Calculated properties

Crystal, Functional, Remark, Result
individual Al atom on an uncovered MgO(100) substrate, transition-state theory on HSE06//r²SCAN+rVV10 with r²SCAN+rVV10's prefactor, the same calculation in r2SCAN+rVV10 missed its lab check on barriers, rate per path of hopping in the easiest direction (25 °C) 140000 s⁻¹; rate per path of hopping in the easiest direction (100 °C) 4.4e+06 s⁻¹; rate per path of hopping in the easiest direction (250 °C) 2.2e+08 s⁻¹; rate per path of hopping in the easiest direction (400 °C) 2e+09 s⁻¹
isolated Nb adatom on Ag(100), transition-state theory on RPBE with r²SCAN+rVV10's prefactor, the same calculation in r2SCAN+rVV10 missed its lab check on barriers, rate per path of hopping in the easiest direction (25 °C) 290 s⁻¹; rate per path of hopping in the easiest direction (100 °C) 29000 s⁻¹; rate per path of hopping in the easiest direction (250 °C) 5.6e+06 s⁻¹; rate per path of hopping in the easiest direction (400 °C) 1e+08 s⁻¹
single Pt atom adsorbed on Rh(111) at a biaxial strain of −3%, transition-state theory on PBEsol, not checked against measurements, rate per path of hopping in the easiest direction (25 °C) 1e+09 s⁻¹; rate per path of hopping in the easiest direction (100 °C) 4.4e+09 s⁻¹; rate per path of hopping in the easiest direction (250 °C) 2.4e+10 s⁻¹; rate per path of hopping in the easiest direction (400 °C) 6e+10 s⁻¹
one Ag atom adsorbed on the Cu(110) slab with an applied equibiaxial tensile strain of 3%, transition-state theory on RPBE with r²SCAN+rVV10's prefactor, not checked against measurements, rate per path of hopping in the easiest direction (25 °C) 3.8e+08 s⁻¹; rate per path of hopping in the easiest direction (100 °C) 2e+09 s⁻¹; rate per path of hopping in the easiest direction (250 °C) 1.4e+10 s⁻¹; rate per path of hopping in the easiest direction (400 °C) 3.9e+10 s⁻¹
a single Ni adatom on Ni(111) under 3% of biaxial tension, transition-state theory on RPBE, "not checked against measurements; only a scale, as the barrier is under 3 kT", rate per path of hopping in the easiest direction (100 °C) 1.2e+11 s⁻¹; rate per path of hopping in the easiest direction (250 °C) 2.9e+11 s⁻¹; rate per path of hopping in the easiest direction (400 °C) 4.6e+11 s⁻¹
"lone Co adatom on the Mn-alloyed Ta(110) surface, with Mn in 25% of top-layer sites", transition-state theory on RPBE with PBEsol's prefactor, "not checked against measurements; a lower route may have been missed; a lower site may have been missed; the adatom is partly embedded, or the surface buckles under it; functionals disagree on its spin; the clean slab's structure differs between functionals; the added element's arrangement is assumed", rate per path of hopping in the easiest direction (25 °C) 2.4 s⁻¹; rate per path of hopping in the easiest direction (100 °C) 720 s⁻¹; rate per path of hopping in the easiest direction (250 °C) 490000 s⁻¹; rate per path of hopping in the easiest direction (400 °C) 1.8e+07 s⁻¹
"lone Cu adatom on the Mn-alloyed Al(111) surface, with Mn in 25% of top-layer sites", transition-state theory on RPBE with PBEsol's prefactor, "not checked against measurements; the adatom is metastable, as it's lower once it enters or rearranges the surface; the adatom is partly embedded, or the surface buckles under it; the added element's arrangement is assumed", rate per path of hopping in the easiest direction (25 °C) 630000 s⁻¹; rate per path of hopping in the easiest direction (100 °C) 1.6e+07 s⁻¹; rate per path of hopping in the easiest direction (250 °C) 6e+08 s⁻¹; rate per path of hopping in the easiest direction (400 °C) 4.6e+09 s⁻¹
single Mo atom adsorbed on a pseudomorphic Ru bilayer on Pt(111), transition-state theory on PBEsol with r²SCAN+rVV10's prefactor, not checked against measurements; the added element's arrangement is assumed, rate per path of hopping in the easiest direction (25 °C) 59 s⁻¹; rate per path of hopping in the easiest direction (100 °C) 8800 s⁻¹; rate per path of hopping in the easiest direction (250 °C) 2.6e+06 s⁻¹; rate per path of hopping in the easiest direction (400 °C) 6.1e+07 s⁻¹